Calculations on ruthenium(IV) oxide (space group P42/mnm, no. 136) (rutile-type, (010)[001] shear, all other stress components relaxed) with DFT (r2SCAN) (remark: run without spin, though a magnetic state lies lower at the highest stress) yield an interatomic distance of the most elongated Ru-O neighbor pair at 0% applied shear strain of 1.984 Å, an interatomic distance of the most elongated Ru-O neighbor pair at 1.4% applied shear strain of 1.988 Å, an interatomic distance of the most elongated Ru-O neighbor pair at 3.5% applied shear strain of 1.994 Å, an interatomic distance of the most elongated Ru-O neighbor pair at 7% applied shear strain of 2.004 Å, an interatomic distance of the most elongated Ru-O neighbor pair at 10.5% applied shear strain of 2.015 Å and an interatomic distance of the most elongated Ru-O neighbor pair at 14% applied shear strain of 2.026 Å.